First-principles data

[DFT-HSE06] Al8SbAs7 (F-43m, no. 216), Ti on the Al site, ordered-alloy host, Wyckoff position 16e, coordinated by 4 As atoms (mean bond length 2.48 Å): minimum Ti–As interatomic distance in charge state +1 = 2.49 angstrom, off-center displacement of Ti (charge state +1) = 0.04 angstrom, minimum Ti–As interatomic distance in charge state 0 = 2.54 angstrom, off-center displacement of Ti (charge state 0) = 0.03 angstrom, minimum Ti–As interatomic distance in charge state -1 = 2.58 angstrom, off-center displacement of Ti (charge state -1) = 0.01 angstrom